Al4 Pd1 Ti3 (P4/mmm); DFT-r2SCAN; rigidity modulus 71 GPa; Young's modulus 181 GPa
HgZn4Se5 (R3m); r²SCAN+rVV10; rigidity modulus 25 GPa; Young's modulus 65 GPa
monoclinic holmium sesquioxide; DFT-r2SCAN; rigidity modulus 74 GPa; Young's modulus 193 GPa [measured: Ho2O3 (Ia-3): Young's modulus = 175 GPa; Ho2O3 (Mn2O3 type, Ia-3): shear modulus = 65.64 GPa (polycrystal, 298 K, resonance)]
Ba2 Ge3 Pt1 (Fmmm); DFT-r2SCAN; rigidity modulus 35 GPa; Young's modulus 86 GPa
Hf6 In2 N1 (Fm3̄m); DFT-r2SCAN; rigidity modulus 46 GPa; Young's modulus 123 GPa
CuZnW2O8 (P1); r²SCAN+U; rigidity modulus 53 GPa; Young's modulus 140 GPa
Cs2 F5 Sm1 (Pnma); r²SCAN+rVV10; rigidity modulus 17 GPa; Young's modulus 44 GPa
As2 Dy2 Ni1 (P6₃/mmc); DFT-r2SCAN; rigidity modulus 55 GPa; Young's modulus 141 GPa